DFT results

## rhombohedral Ba6AgN (barium silver nitride) (R-3), V_{Ag} (q = 0), 32-atom supercell, referenced to the pure elements
GAM results
remark: doubtful: it includes the strain energy of another functional's geometry
formation energy: 0.06 eV

## hexagonal Pt3Pd3Zn intermetallic (P63/m)
HISS results
density of states within about 0.4 eV of the Fermi level: 0.841 states/eV per atom

## InTaO4 (I41md), neutral O vacancy (next to 1 In and 2 Ta), 24-atom cell
GGA-PBEsol results
calculated widest gap near the Fermi level: 1.328 eV
calculated gap between filled and empty levels: 1.328 eV

## tetragonal Ti4MnCo5 intermetallic (P4/mmm), (110) facet, d_slab = 6.2 Å
SevenNet-0 (machine-learned potential) results
surface energy: 1.53 J/m²

## MnNi4Ge (C2/m)
PET-OMat-S (machine-learned potential) results
shear modulus (Hill average): 64.04 GPa
Young's modulus (Hill average): 168.8 GPa
Poisson's ratio (Hill average): 0.318
longitudinal speed of sound in a polycrystal: 5.236 km/s
transverse speed of sound in a polycrystal: 2.706 km/s
elastic Debye temperature: 400.0 K

## w-BN (P63mc), As substituting for N, 1 in 36
HSE results
calculated widest gap near the Fermi level: 5.313 eV
calculated gap between filled and empty levels: 5.313 eV
lab value: undoped BN (h-BN, P63/mmc): band gap 6.1 eV

## tetragonal SrAg2S2 (strontium silver sulfide) (I41/amd), V_{Sr} (q = 0), calculated in a cell of 30 atoms
r²SCAN results
mean outward shift of the defect site's first shell of neighbours: 0.243 Å
largest shift of a host atom: 0.520 Å

## MoRh4Pt4 (I4/mmm)
r²SCAN results
lattice constant a: 8.194 Å
lattice constant c: 3.894 Å
density: 16.36 g/cm³
mean distance to the nearest neighbour: 2.704 Å
shortest distance between two atoms: 2.687 Å

## trigonal Rb2LiVBr6 (rubidium lithium vanadium bromide) (P-3m1), v_{Rb} (q = 0), calculated in a cell of 30 atoms
GGA-PBEsol results
density of states within about 0.4 eV of the Fermi level: 0.410 states/eV per atom
spin polarisation near the Fermi level: 99.99 %
net spin moment of the cell: 5 μB
largest spin moment on one atom: 1.605 μB

## orthorhombic Ti5Ge2Si (Fmmm), Ge_{Ti} (q = 0) (14-fold site), 32-atom supercell, referenced to the pure elements
r²SCAN results
formation energy: 2.13 eV

## GaAl2P3 (P31m), (10-10) surface, 17.3 Å film
HSEsol results
calculated band gap: 2.33 eV

## Ta2WCo9 (P-3m1), (0001) surface, 6.2 Å film
r²SCAN results
work function: 4.80 eV

## In2ZrTe3 (C2/m), (010) surface, 19.2 Å film
r²SCAN results
mean distance to the nearest neighbour: 2.980 Å
distance between the film's outermost nuclei: 18.23 Å
shortest distance between two atoms: 2.751 Å

## hexagonal Mg2RuIn intermetallic (P63/mmc), Sn_{In}, 1 of 8 replaced
HSE results
substitution energy: -0.42 eV

## TaWCo4 (P63mc), (10-10) surface, 8.1 Å film
HSE results
calculated band gap: 0.00 eV

## hexagonal ordered W0.75Mo0.25SeTe (P-6m2), V_{Se} (q = 0) (next to 3 Mo), calculated in a cell of 48 atoms
r2SCAN+rVV10 results
mean outward shift of the defect site's first shell of neighbours: -0.019 Å
largest shift of a host atom: 0.066 Å

## MgCdSe2 (R-3m), (11-20) surface, 3.9 Å film
HSEsol results
calculated band gap: 2.11 eV

## monoclinic La3Y2Se6 (lanthanum yttrium selenide) (C2/m)
SG4 results
density of states within about 0.4 eV of the Fermi level: 0.346 states/eV per atom

## Cs5CuSb2 (R-3m), (11-20) surface, 9.5 Å film
HSE results
ionization potential: 2.22 eV

## monoclinic MoWVSnS8 (Cm)
HSE06+D3(BJ) results
density of states within about 0.4 eV of the Fermi level: 0.136 states/eV per atom
spin polarisation near the Fermi level: 37.65 %
largest spin moment on one atom: 1.279 μB

## Ni2AgSn intermetallic, (100) film, ~9 Å thick ({0001} of the parent hexagonal lattice), outermost Sn replaced by Ge
vdW-DF2 results
calculated band gap: 0.00 eV

## tetragonal Ba2CuO4 (barium copper oxide) (I4/mmm), Au_{Cu}, 1 of 5 replaced
HSE results
remark: doubtful: the cells may differ in a second way, such as a distortion that only some of them made, so their differences needn't come from the stated change
substitution energy: -0.45 eV

## tetragonal Ca8AuBi5 intermetallic (I-4), Bi_{i} (q = 0), 28-atom supercell, referenced to the pure elements
MACE-MPA-0 (machine-learned potential) results
formation energy: -0.36 eV

## LaAg3In2 (P63/mmc), (10-10) surface, 12.4 Å film
r²SCAN results
remark: doubtful
density of states within about 0.2 eV of the Fermi level: 0.454 states/eV per atom

## monoclinic Y3Ni7Ge4 (yttrium nickel germanide) (C2/m), Ni_{Ge} (q = 0) (6-fold site), 28-atom supercell, referenced to the pure elements
HSE results
remark: doubtful: it includes the strain energy of another functional's geometry
formation energy: 1.73 eV

## monoclinic ordered Ga0.25In0.75Sb0.25P0.5As0.25 (Cm)
r²SCAN results
energy of mixing from GaIn3P3As and GaIn3Sb3As in the Pm structure: 32.34 meV/atom

## rhombohedral Sc4Pt2AgCu intermetallic (R-3m), Sc_{Pt} (q = 0), calculated in a cell of 32 atoms
r²SCAN results
mean outward shift of the defect site's first shell of neighbours: -0.006 Å
largest shift of a host atom: 0.241 Å

## cubic Ti2WAl intermetallic (Fm-3m), (110) facet, d_slab = 6.7 Å
AM05 results
work function: 4.12 eV

## PdNb2Te6 (palladium niobium telluride), Sn_{Nb} in a sheet, 1 of 6 replaced
r²SCAN results
density of states within about 0.4 eV of the Fermi level: 0.339 states/eV per atom

## HfPt3Pd4 (Immm), (100) surface, 9.8 Å film
HSE results
work function: 4.90 eV

## In3AlSb4 (P3m1), (11-20) surface, 6.8 Å film
GGA-PBEsol results
electron affinity: 4.38 eV

## trigonal Ba2Ag intermetallic (P31m), V_{Ag} (q = 0) (site 1 of 2), calculated in a cell of 27 atoms
r²SCAN results
density of states within about 0.4 eV of the Fermi level: 1.086 states/eV per atom